Calculations on La2Ni3PtSi2Ge2 (I212121) with r2SCAN yield an E$_f$ of -0.83 eV/atom.
With MS1, we obtain for a Ca$_5$S$_4$Se(100) slab (C2/m, no. 12) (11.6 Å thick) (remark: doubtful: it includes the strain energy of another functional's geometry) a specific surface energy of 1.35 J/m^2.
Calculations on a LaSbO$_4$(001) slab (C2/c, no. 15) (10.2 Å thick) with PBEsol+D3(BJ) yield an electron affinity χ of 3.54 eV.
With PBEsol, we obtain for zirconium substituting for lanthanum (Zr$_{\mathrm{La}}$) in LaPd (Pnma, no. 62) (25% Zr doping) a density of states within about 0.4 eV of the Fermi energy of 0.783 states/eV per atom.